At the DFT-LDA level, La-site K (K_La) in La1 Pd2 Sb2 (P4/nmm, no. 129) (1/6 substitution) shows a substitution energy of 2.13 eV.
At the PBE+SOC level, As substituting for Si (site 2 of 5) in SnSi5 (P3m1) (1 in 20) shows a substitution energy of 0.34 eV.
According to DFT-LDA, Ni-site Al (Al_Ni) in B1 La1 N1 Ni1 (P4/nmm, no. 129) (1/8 substitution) has a substitution energy of 0.89 eV.
At the GGA-PBE level, a substitutional B dopant (B_Ge) in diamond-cubic Ge (1/54 substitution) shows a substitution energy of 1.04 eV.
According to PET-OMat-S (machine-learned potential), Si-site Sb (Sb_Si) in Al1 Si1 Sr1 (P-6m2, no. 187) (1/8 substitution) has a substitution energy of 0.13 eV.
At the GGA-PBEsol level, Au-site Cu (Cu_Au) (next to 6 Ga and 3 Mg) in Au1 Ga1 Mg1 (P31m, no. 157) (1/9 substitution) shows a substitution energy of 0.66 eV.
At the r²SCAN level, Ag-site Cd (Cd_Ag) in Ag1 Al1 Se2 (I212121, no. 24) (biaxial ε∥ = -1.5% on (100), doping level 1/8) shows a substitution energy of 0.84 eV.
According to GGA-PBEsol, Mo-site Nb (Nb_Mo) in β-MoSi2 (P6222, no. 180) (1/9 substitution) has a substitution energy of -0.18 eV.
According to GGA-PBEsol, Ge-site Bi (Bi_Ge) in Ge1 Si1 (P3m1, no. 156) (1/18 substitution) (remark: doubtful) has a substitution energy of 1.41 eV.
At the SevenNet-l3i5 (machine-learned potential) level, Mo-site Fe (Fe_Mo) (next to 6 Se) in Mo1 Se1 Te1 (P-6m2, no. 187) (1/8 substitution) (remark: doubtful: it includes the strain energy of another functional's geometry) shows a substitution energy of 1.31 eV.
At the MACE-MPA-0+D3(BJ) (machine-learned potential) level, Br-site Te (Te_Br) in Br1 Cl3 Cs4 (Pmmm, no. 47) (1/4 substitution) shows a substitution energy of 3.49 eV.
At the PET-OMat-S (machine-learned potential) level, Se-site N (N_Se) (site 1 of 3) in Mo1 S1 Se3 W1 (P3m1, no. 156) (1/12 substitution) (remark: doubtful: it includes the strain energy of another functional's geometry) shows a substitution energy of 1.44 eV.
According to GGA-PBE, Ge substituting for In (site 1 of 2) in InGa2N3 (P3m1) (1 in 6) (remark: doubtful: it includes the strain energy of another functional's geometry) has a substitution energy of -0.58 eV.
At the PET-OMAD-S (machine-learned potential) level, Ti substituting for Ta in TaWSi4 (C2/m) (1 in 6) shows a substitution energy of -0.13 eV.
At the optB86b-vdW level, V substituting for Zr in ZrTa2C3 (P-3m1) (1 in 4) (remark: doubtful: it includes the strain energy of another functional's geometry) shows a substitution energy of 1.77 eV.
At the GGA-PBE level, N-site Se (Se_N) (site 3 of 4) in Ge1 N4 Si2 (P21/m, no. 11) (1/16 substitution) shows a substitution energy of 4.74 eV.